Calculated properties

Task: estimate the r²SCAN result for Ga3Mg4Ni (Pmm2).
Answer: wavelength of the reflectance dip 550 nm and reflectance at the dip 63 %

Q: What does r²SCAN give for Al2Cu4ScTi (P4/mmm)?
A: The wavelength of the reflectance dip is 510 nm and the reflectance at the dip is 37 %.

Task: estimate the r²SCAN result for SrLa2Cu2 (P4/mbm).
Answer: wavelength of the reflectance dip 390 nm and reflectance at the dip 35 %

Q: What does r²SCAN give for TiTaNbMo (Imm2)?
A: The wavelength of the reflectance dip is 400 nm and the reflectance at the dip is 51 %.

Q: What does r2SCAN+rVV10 give for Te2Zr (P63mc)?
A: The wavelength of the reflectance dip is 500 nm and the reflectance at the dip is 22 %.

Task: estimate the r²SCAN result for Ir2AuZn4 (Cmmm).
Answer: wavelength of the reflectance dip 440 nm and reflectance at the dip 39 %

Q: What does r²SCAN give for Ge4La2Pd3Rh (P-4m2)?
A: The wavelength of the reflectance dip is 400 nm and the reflectance at the dip is 34 %.

Q: What does r²SCAN give for NbNi4Ru (F-43m)?
A: The wavelength of the reflectance dip is 480 nm and the reflectance at the dip is 60 %.

Q: What does r2SCAN+rVV10 give for As4Ba2Sn2Sr (C2/m)?
A: The wavelength of the reflectance dip is 520 nm and the reflectance at the dip is 37 %.

Task: estimate the r²SCAN result for AsMgRu (P-62m).
Answer: wavelength of the reflectance dip 490 nm and reflectance at the dip 40 %

Q: What does r²SCAN give for Ba3Cu4Al2 (C2/m)?
A: The wavelength of the reflectance dip is 400 nm and the reflectance at the dip is 33 %.

Task: estimate the r²SCAN result for ZrPd8 (I4/mmm).
Answer: wavelength of the reflectance dip 460 nm and reflectance at the dip 53 %